DFT results

formula; case; method; remark; A_iso(¹³C) [MHz]; dipolar ¹³C hyperfine coupling constant T (A∥ = a_iso + 2T) [MHz]
diamond (carbon); substitutional Sn complexed with substitutional Mg, charge +2, spin 1, about C3v symmetry, nucleus: C with 3 C at 1.50 to 1.51 Å and 1 Sn at 2.01 Å, with the most spin, mean of 3 alike; r2SCAN on HSE06 geometries; "probably depends on the cell's size; in a test radical the isotropic part was over 25% off the all-electron value"; 21.4; 12.3